[r²SCAN+rVV10] CsNa2PuI6 in R3: E_form = -1.49 eV/atom